DFT results

At the r2SCAN+rVV10 level, monoclinic Sb3Se2Te2 (space group C2/m) shows an unscreened intraband plasma energy of 4.45 eV, a lowest unscreened intraband plasma energy over electric-field directions of 2.86 eV, a lowest plasmon energy of 6.36 eV, an α_s (opaque sample) of 40 %, a visible transmittance T_vis at a film thickness of 10 nm of 14 % and a spectral extent of optical hyperbolicity of 0.20 eV.
At the r²SCAN level, orthorhombic GdGeMn (space group Pnma) shows an unscreened intraband plasma energy of 0.97 eV, a lowest unscreened intraband plasma energy over electric-field directions of 0.50 eV, a lowest plasmon energy of 15.03 eV, an α_s (opaque sample) of 51 %, a visible transmittance T_vis at a film thickness of 10 nm of 26 % and a spectral extent of optical hyperbolicity of 0.00 eV.
At the r²SCAN level, tetragonal AuBa2Pt3Sn4 (space group P-4m2) shows an unscreened intraband plasma energy of 4.24 eV, a lowest unscreened intraband plasma energy over electric-field directions of 3.15 eV, a lowest plasmon energy of 11.39 eV, a localized surface plasmon resonance quality factor −ε_1/ε_2 at 633 nm of 0.70, an α_s (opaque sample) of 38 % and a visible transmittance T_vis at a film thickness of 10 nm of 35 %.
At the r²SCAN level, Pt2MnIn (space group I4/mmm) shows an unscreened intraband plasma energy of 6.02 eV, a lowest unscreened intraband plasma energy over electric-field directions of 4.80 eV, a localized surface plasmon resonance quality factor −ε_1/ε_2 at 633 nm of 0.03, an α_s (opaque sample) of 41 %, a visible transmittance T_vis at a film thickness of 10 nm of 28 % and a spectral extent of optical hyperbolicity of 0.00 eV.
At the r²SCAN level, cubic CoGaNbRu (space group F-43m) shows an unscreened intraband plasma energy of 2.77 eV, a lowest plasmon energy of 16.03 eV, an α_s (opaque sample) of 48 %, a visible transmittance T_vis at a film thickness of 10 nm of 18 % and a mean imaginary dielectric constant ε₂ due to interband transitions at wavelengths of 800 to 2500 nm of 20.
According to r²SCAN, Ca2Mg2GeSi (space group P-6m2) has an unscreened intraband plasma energy of 2.01 eV, a lowest unscreened intraband plasma energy over electric-field directions of 1.92 eV, a lowest plasmon energy of 12.90 eV, an interband absorption onset energy of 0.57 eV, an α_s (opaque sample) of 51 % and a visible transmittance T_vis at a film thickness of 10 nm of 16 %.
At the r²SCAN level, monoclinic Ni4Sn2Y3 (space group C2/m) shows an unscreened intraband plasma energy of 3.07 eV, a lowest unscreened intraband plasma energy over electric-field directions of 2.46 eV, a lowest plasmon energy of 13.75 eV, a localized surface plasmon resonance quality factor −ε_1/ε_2 at 633 nm of 0.20, an α_s (opaque sample) of 43 % and a visible transmittance T_vis at a film thickness of 10 nm of 31 %.
According to r²SCAN, NiPd2Sn4 (space group C2/m) has an unscreened intraband plasma energy of 5.55 eV, a lowest unscreened intraband plasma energy over electric-field directions of 4.29 eV, a lowest plasmon energy of 14.63 eV, a localized surface plasmon resonance quality factor −ε_1/ε_2 at 633 nm of 0.13, an α_s (opaque sample) of 33 % and a visible transmittance T_vis at a film thickness of 10 nm of 18 %.